Simulation summary

formula  symmetry  case  theory  defect formation energy [eV]
Au6AgSn  P-6m2  neutral Ag self-interstitial (Ag_{i}), 24-atom cell, from the pure elements  PET-OMat-S (machine-learned potential)  1.68
CaMg6VO8  P4/mmm  neutral O vacancy (next to 5 Mg and 1 V), 32-atom cell, from the pure elements  r²SCAN+D3(BJ)-ATM  6.89